Calculations on P on Cu's site in amorphous Cu50Ta50 (mean over sites) with DFT (r2SCAN) (remark: this method missed its lab check; a learned potential made the glass; only 1 site gave a value; sites were chosen for an easy hop of the host's atom) yield a ΔEa vs Cu self-diffusion, vacancy hop (barrier difference − binding) of 0.39 eV.